DFT results

Task: estimate the SevenNet-l3i5+D3(BJ) (machine-learned potential) result for Sr4Se3S (Pm-3m).
Answer: transverse acoustic velocity vT in polycrystalline form 2.339 km s⁻¹ and Debye temperature (elastic) 251.8 K

Q: What does SevenNet-0 (machine-learned potential) give for monoclinic RuPt2RhNi2 (C2, monoclinic)?
A: The transverse acoustic velocity vT in polycrystalline form is 2.001 km s⁻¹ and the Debye temperature (elastic) is 282.5 K.

Task: estimate the MACE-MPA-0 (machine-learned potential) result for orthorhombic FeScInS4 (Imma, orthorhombic).
Answer: transverse acoustic velocity vT in polycrystalline form 2.570 km s⁻¹ and Debye temperature (elastic) 310.5 K

Task: estimate the DFT (PBEsol) result for monoclinic Na2Sb2Te3Se (Pm, monoclinic).
Answer: transverse acoustic velocity vT in polycrystalline form 1.865 km s⁻¹ and Debye temperature (elastic) 200.0 K

Q: What does PET-MAD-S 1.6+D3(BJ) (machine-learned potential) give for Ag2AlInW4O16 (P2)?
A: The transverse acoustic velocity vT in polycrystalline form is 2.209 km s⁻¹ and the Debye temperature (elastic) is 323.3 K.

Task: estimate the PET-OMat-S (machine-learned potential) result for rhombohedral ordered In0.5Ga1.5S3 (R3, rhombohedral).
Answer: transverse acoustic velocity vT in polycrystalline form 2.243 km s⁻¹ and Debye temperature (elastic) 278.3 K

Task: estimate the PET-OMat-S (machine-learned potential) result for cubic Fe3Ru (Pm-3m, cubic).
Answer: transverse acoustic velocity vT in polycrystalline form 3.287 km s⁻¹ and Debye temperature (elastic) 478.0 K

Q: What does PET-MAD-S 1.6 (machine-learned potential) give for orthorhombic ordered In0.6Ga0.4P (Imm2, orthorhombic)?
A: The transverse acoustic velocity vT in polycrystalline form is 2.881 km s⁻¹ and the Debye temperature (elastic) is 333.7 K.

Task: estimate the DFT (PBEsol) result for cubic ordered Ba0.75Sr0.25 (Fm-3m, cubic).
Answer: transverse acoustic velocity vT in polycrystalline form 1.291 km s⁻¹ and Debye temperature (elastic) 111.2 K

Q: What does PET-OMat-S (machine-learned potential) give for monoclinic TiMoWNiGe8 (Pm, monoclinic)?
A: The transverse acoustic velocity vT in polycrystalline form is 2.814 km s⁻¹ and the Debye temperature (elastic) is 367.1 K.

Q: What does DFT (PBEsol) give for In4GaP5 (R3m)?
A: The transverse acoustic velocity vT in polycrystalline form is 2.720 km s⁻¹ and the Debye temperature (elastic) is 311.6 K.

Q: What does SevenNet-l3i5 (machine-learned potential) give for Sc2InGaO6 (R3)?
A: The transverse acoustic velocity vT in polycrystalline form is 3.638 km s⁻¹ and the Debye temperature (elastic) is 533.3 K.